Simulation summary

[r2SCAN+rVV10] cubic SrCaPtAu(1 1 0) (space group F4̄3m), 5.1 Å film (remark: doubtful: it includes the strain energy of another functional's geometry): surface formation energy = 0.71 J m-2